DFT results

Task: estimate the r2SCAN result for Sn2SiSe3S (Cm) (remark: doubtful: the cell and its end members may not have kept one structure).
Answer: energy of mixing from Sn2SiSe4 and Sn2SiS4 in the Cm structure -0.547 meV/atom